First-principles data

compound	system	functional	remark	result
an extra K atom in hydrogenated amorphous silicon carbonitride (SiCN:H) with 21% H	charge +1, mean over cells	r²SCAN	the glass is a bond-switching model; the guest binds to a flaw of the glass in some cells	Bader charge of K (at the start of migration) 0.85 e; net spin moment (at the start of migration) 0 μB; distance from K to its nearest atom (at the start of migration) 2.58 Å; strain energy of the glass (at the start of migration) -0.39 eV
interstitially incorporated K in amorphous TiO2	q = +1, mean over supercells	r²SCAN	a learned potential made the glass	Bader charge of K (at the start of migration) 0.86 e; net spin moment (at the start of migration) 0 μB; distance from K to its nearest atom (at the start of migration) 2.51 Å; strain energy of the glass (at the start of migration) 0.44 eV
an extra K atom in amorphous WN	relaxed from the largest voids, mean over sites	r²SCAN	a learned potential made the glass	Bader charge of K (at the easiest hop's saddle) 0.69 e; Bader volume of K (at the easiest hop's saddle) 14.2 Å³; magnetic moment of K (at the easiest hop's saddle) 0.0 μB; distance from K to its nearest atom (at the easiest hop's saddle) 2.36 Å
single K atom on unsupported 1H-phase WSe2 monolayer with one W atom removed	deposited from above, final relaxed position	r2SCAN+rVV10	-	Bader charge of K 0.88 e; Hirshfeld moment of K 0.00 μB; net spin moment 1 μB; shortest K-Se distance 3.14 Å
an extra K atom in organosilicate glass (SiCOH) with one methyl group to three Si	charge +1, mean over cells' lowest sites	r²SCAN	the glass is a bond-switching model	Bader charge of K 0.92 e; net spin moment 0 μB